Simulation summary

crystal & symmetry & method & result \\
\hline
Co3MnLa2As4 & P-4m2 & r2SCAN & magnetisation 0.12 T; spin polarisation at Fermi level -5 % \\
Ag3SiF8 & C222 & r2SCAN & magnetisation 0.059 T; spin polarisation at Fermi level -98 % \\
GdLiP2S6 & P-1 & r2SCAN & magnetisation 0.36 T \\
NpP2IO8 & P-1 & r2SCAN & magnetisation 0.038 T; spin polarisation at Fermi level -18 % \\
Ba4CuIr2O9 & P1 & r2SCAN+U & magnetisation 0.047 T \\
FePd14Al & P4/mmm & r2SCAN & magnetisation 0.32 T; spin polarisation at Fermi level -43 % \\
Sr2Ni5Cu12 & R-3m & r2SCAN & magnetisation 0.046 T; spin polarisation at Fermi level -9 % \\
Nb6AlSn & Pm-3 & r2SCAN & magnetisation 0.11 T; spin polarisation at Fermi level 6 % \\